Calculated properties

## Na2ZnSiS4 (space group I-4)
mBEEF results
calculated direct gap E_g,dir: 4.312 eV

## Ba2SrIn2AsP3 (space group Cm)
LDA results
remark: doubtful: it includes the strain energy of another functional's geometry
formation enthalpy: -0.83 eV per atom

## LiZnSH (space group R3̄m)
r²SCAN results
min. optical phonon freq. at Γ (imag. as negative): 59.92 cm-1
average ε_∞: 4.563
n_∞ (orientational average): 2.136
n_e − n_o: -0.135

## ordered In₀.₅Ga₀.₅As₀.₂₅Sb₀.₇₅ (space group P4̄m2)
MS1 results
average volume per atom: 30.5 Å^3/atom

## KNaZnTe₂ (space group I4̄m2)
WC results
bulk modulus K: 19 GPa

## ordered ZrTe₀.₂₅S₀.₇₅ (space group Pmm2)
r²SCAN results
formation enthalpy: -1.51 eV per atom

## Zn₅CdS₂Se₄ (space group P1)
optB88-vdW results
remark: doubtful: it includes the strain energy of another functional's geometry
formation enthalpy: -0.75 eV per atom

## AuCu (space group I41/amd)
r²SCAN results
(ρλ)_ab: 9.400 10⁻¹⁶ Ω m²
ρλ along the c-axis: 7.408 10⁻¹⁶ Ω m²

## Pd₂Cl₅F₃ (space group Cm), -1.2% equibiaxial strain in (001)
GGA-PBEsol results
strain energy per atom: 1.181 meV/atom
average in-plane stress (tensile positive): -0.859 GPa

## Cs₂LaBiS₄ (space group P2/m)
GGA-PBEsol results
min. optical phonon freq. at Γ (imag. as negative): 32.15 cm-1
average ε_∞: 6.180
n_∞ (orientational average): 2.486

## VPt (space group Pm-3m)
r2SCAN+SOC results
density of states within about 0.2 eV of the Fermi energy: 1.211 states/eV per atom
largest single-site spin moment (m_max): 2.042 μ_B
max. abs. orbital moment on a single atom: 0.057 μ_B
ΔE (vs. Pmma phase): 214.3 meV/atom

## CaCd₅ (space group P6/mmm)
MS-B86bl results
density of states within about 0.2 eV of the Fermi energy: 0.367 states/eV per atom

## HfNbPd (space group P4/nmm), on the lattice of HfNbAg
r²SCAN results
density of states within about 0.2 eV of the Fermi energy: 0.807 states/eV per atom
free-carrier plasma energy in the c direction: 4.029 eV
direction-averaged resistivity scaling figure of merit (ρ_0λ): 11.88 10⁻¹⁶ Ω m²
(ρλ)_ab: 11.11 10⁻¹⁶ Ω m²
ρλ along the c-axis: 13.82 10⁻¹⁶ Ω m²

## ordered HgS₀.₆Se₀.₂Te₀.₂ (space group R3m)
PET-OMat-S (machine-learned potential) results
bulk modulus K: 42 GPa

## Zn₇S₃SeTe₃ (space group R3m)
GGA-PBEsol results
calculated direct gap E_g,dir: 0.268 eV

## Ti₂As₃S (space group P4mm)
revTPSS results
remark: doubtful
density of states within about 0.2 eV of the Fermi energy: 0.326 states/eV per atom

## SnPb3S8 (space group R-3)
r2SCAN+rVV10 results
formation enthalpy: -0.41 eV per atom

## Zr₂Ru₃Si (space group R3̄m)
GGA-PBEsol results
min. optical phonon freq. at Γ (imag. as negative): -59.01 cm-1

## Mo2BSi (space group P63/mmc)
LDA results
density of states within about 0.2 eV of the Fermi energy: 0.466 states/eV per atom

## ZrTi₂S₂Se₄ (space group P3m1)
r2SCAN+D3(BJ) results
formation enthalpy: -1.47 eV per atom

## Cu2Te2S (space group C2/m)
HSE results
formation enthalpy: -0.06 eV per atom

## Nb₂RuMo (space group Pmmm)
vdW-DF2 results
density of states within about 0.2 eV of the Fermi energy: 0.877 states/eV per atom
mean Fermi velocity ⟨v_F⟩: 3.624 10⁵ m/s
Hill shear modulus: 73.36 GPa
polycrystalline Young's modulus (Hill): 195.5 GPa
Poisson's ratio (Voigt–Reuss–Hill average): 0.333
longitudinal sound speed in the polycrystalline material: 5.662 km s⁻¹

## TiV₅Sb₂ (space group P4̄m2)
GGA-PBEsol results
bulk modulus K: 178 GPa

## Ir₂MgAl (space group P4/mmm)
GGA-PBEsol results
Debye temperature from elastic constants: 401.1 K

## ordered Sn₀.₂₅Si₀.₇₅ (space group R3̄m), -3% equibiaxial strain in (0001)
r²SCAN results
min. optical phonon freq. at Γ (imag. as negative): 51.29 cm-1

## La₂Ag₂O₅ (space group C2/m), -1.5% equibiaxial strain in (100)
r2SCAN+D4 results
density of states within about 0.2 eV of the Fermi energy: 0.268 states/eV per atom
average in-plane stress (tensile positive): -3.310 GPa

## LiSeS7 (space group Cm)
BEEF-vdW results
calculated band gap: 0.00 eV

## Al5P4As (space group I-4m2)
PET-OMat-S (machine-learned potential) results
min. optical phonon freq. at Γ (imag. as negative): 85.13 cm-1
average lattice thermal conductivity at 300 K: 43.29 W/mK
κ_L perpendicular to c at 300 K: 51.84 W/mK
average lattice thermal conductivity of the isotopically pure crystal at 300 K: 43.29 W/mK

## CaPb₂SnTe₄ (space group P2/m)
optPBE-vdW results
min. optical phonon freq. at Γ (imag. as negative): 16.77 cm-1

## sodium antimonite (NaSbO₂) (space group C2/c)
GGA-PBEsol results
polycrystalline transverse sound velocity: 2.167 km s⁻¹
Debye temperature from elastic constants: 289.7 K

## FeNiCu₂ (space group P4mm)
LDA results
net spin moment: 0.71 μB/atom

## WTiSi₃C₅ (space group P3m1)
optB88-vdW results
density of states within about 0.2 eV of the Fermi energy: 0.345 states/eV per atom